DFT results

BaRh2Zn3 [P6/mmm] by r2SCAN → ε_1 at 633 nm -0.87, dielectric loss factor ε″ at 633 nm wavelength 14
Y3Pd2Zn9 [Immm] by r2SCAN → ε_1 at 633 nm -13, dielectric loss factor ε″ at 633 nm wavelength 16
In4Bi [Cmce] by r2SCAN+rVV10 → ε_1 at 633 nm -29, dielectric loss factor ε″ at 633 nm wavelength 22
TbAsS [Pnma] by r2SCAN → ε_1 at 633 nm 3.0, dielectric loss factor ε″ at 633 nm wavelength 19
Hf2Zr [I4/mmm] by r2SCAN → ε_1 at 633 nm -6.1, dielectric loss factor ε″ at 633 nm wavelength 15
RhPd2PtGa2 [Pmc21] by r2SCAN → ε_1 at 633 nm -8.5, dielectric loss factor ε″ at 633 nm wavelength 24
Ba2Pt6GaP [R-3m] by r2SCAN → ε_1 at 633 nm 7.0, dielectric loss factor ε″ at 633 nm wavelength 17
Y4Pd2O [P21/m] by r2SCAN → ε_1 at 633 nm -3.6, dielectric loss factor ε″ at 633 nm wavelength 9.1